Calculated properties

According to DFT (r2SCAN), trigonal Al$_{3}$Cu$_{2}$ in P$\bar{3}$m1 has a mass per unit volume of 4.75 g/cm3, an energy relative to competing phases of 30 meV per atom, a cohesive energy (E$_{coh}$) of 3.90 eV/atom and a N(E$_{F}$) of 0.19 per eV per atom.
At the DFT (r2SCAN) level, orthorhombic Na$_{2}$S$_{2}$O$_{3}$ in Pnma shows a mass per unit volume of 2.27 g/cm3, an energy relative to competing phases of 89 meV per atom and a cohesive energy (E$_{coh}$) of 3.91 eV/atom. As measured, Na2S2O3 (P21/c) has a density of 2.345 g/cm³.
According to DFT (r2SCAN), trigonal Zr$_{4}$MgC$_{3}$N$_{2}$ in P3m1 has a mass per unit volume of 5.79 g/cm3, an energy relative to competing phases of 84 meV per atom, a cohesive energy (E$_{coh}$) of 6.86 eV/atom and a N(E$_{F}$) of 0.10 per eV per atom.
According to DFT (r2SCAN), cubic WLi$_{2}$O$_{4}$ in Fd$\bar{3}$m has a mass per unit volume of 5.78 g/cm3, an energy relative to competing phases of 19 meV per atom and a cohesive energy (E$_{coh}$) of 5.62 eV/atom.
At the r2SCAN+rVV10 level, monoclinic TiInSBr$_{5}$ in P2$_{1}$ shows a mass per unit volume of 4.31 g/cm3, an energy relative to competing phases of 60 meV per atom and a cohesive energy (E$_{coh}$) of 3.40 eV/atom.
According to r2SCAN+rVV10, trigonal PtSrBaK in P3m1 has a mass per unit volume of 3.93 g/cm3, an energy relative to competing phases of 38 meV per atom, a cohesive energy (E$_{coh}$) of 3.27 eV/atom and a N(E$_{F}$) of 0.49 per eV per atom.
At the DFT-PBE level, Th2Pt2In in P4/mbm shows a mass per unit volume of 13.22 g/cm3, an energy relative to competing phases of -40 meV per atom, a cohesive energy (E$_{coh}$) of 6.29 eV/atom and a N(E$_{F}$) of 0.69 per eV per atom.
According to DFT (r2SCAN), tetragonal MgAcSi in P4/nmm has a mass per unit volume of 5.85 g/cm3, a cohesive energy (E$_{coh}$) of 3.81 eV/atom and a N(E$_{F}$) of 0.283 per eV per atom.
According to r2SCAN+rVV10, Zn5TeSe4 in I-4m2 has a mass per unit volume of 5.44 g/cm3, an energy relative to competing phases of 14 meV per atom and a cohesive energy (E$_{coh}$) of 2.93 eV/atom.
According to DFT (r2SCAN), monoclinic NaTeF$_{5}$ in Cm has a mass per unit volume of 3.81 g/cm3 and a cohesive energy (E$_{coh}$) of 3.61 eV/atom.
According to DFT (r2SCAN), hexagonal Pt$_{2}$Ra$_{2}$H in P$\bar{6}$m2 has a mass per unit volume of 9.71 g/cm3, a cohesive energy (E$_{coh}$) of 4.01 eV/atom and a N(E$_{F}$) of 0.364 per eV per atom.
At the DFT-PBE level, MgZn2-type Os$_{2}$Ce shows a mass per unit volume of 15.60 g/cm3, an energy relative to competing phases of -104 meV per atom, a cohesive energy (E$_{coh}$) of 7.29 eV/atom and a N(E$_{F}$) of 1.21 per eV per atom.